DFT results

[transition-state theory on optB88-vdW//r²SCAN+rVV10] bare TiN(100) slab, bis(ethylcyclopentadienyl)ruthenium adsorbed on a full inhibitor layer of (dimethylamino)dimethyl(octyl)silane (bound by SiMe2(nOct)(NMe2) → SiC12H28N* + ½ H2; 1.1 per nm²), less one molecule per cell,, supercell area 1.78 nm², p_gas = 10 Pa (remark: not checked against measurements; its electronic state is in doubt; with estimated vibrations): lg θ_eq for molecular adsorption at 250 °C, with no reactions considered = -1.6
[rev-vdW-DF2//r²SCAN+rVV10] amorphous SiO2 with 4.1 OH per nm², reaction O-H* + CoCp(CO)2 → O-Co(CO)2* + CpH (CoCp(CO)2 = dicarbonyl(cyclopentadienyl)cobalt) at a full inhibitor layer of bis(dimethylamino)dimethylsilane (bound by SiMe2(NMe2)2 + H* → SiC4H12N* + C2H7N; 2.1 per nm²), less one molecule per cell,, 1.45 nm² cell (remark: not checked against measurements; one patch of a glass that a learned potential made; the reference layer relaxed to a lower form; the slab has a lower form): TS energy relative to separated reactants = 1.49 eV, transition-state energy relative to the adsorbed state = 2.08 eV, TS energy on the inhibited surface relative to that on the uninhibited surface, each at its best site = 0.33 eV, reaction energy from the separated reactants to the adsorbed products = 0.59 eV, reaction energy from the separated reactants to the separated products = 1.23 eV
[rev-vdW-DF2//r²SCAN+rVV10] amorphous HfO2 film surface with an areal OH density of 6.7/nm², reaction SiMe2(C2H4CF3)(NMe2) → SiMe2(C2H4CF3)* + NMe2* (SiMe2(C2H4CF3)(NMe2) = (dimethylamino)dimethyl(3,3,3-trifluoropropyl)silane), supercell area of 1.19 nm² (remark: not checked against measurements; one patch of a glass that a learned potential made; other bonds change too): reaction energy from the separated reactants to the adsorbed products = -0.32 eV
[rev-vdW-DF2//r²SCAN+rVV10] clean W(110) surface, reaction [C8H17S]* + HfCl4 → Cl* + [C8H17S]HfCl3* at a full inhibitor layer of 1-octanethiol (bound by OctSH → C8H17S* + ½ H2; 6.1 per nm²), less one molecule per cell,, supercell area of 1.48 nm² (remark: not checked against measurements; the top may be a constrained point on the way into the layer): TS energy relative to separated reactants = 1.27 eV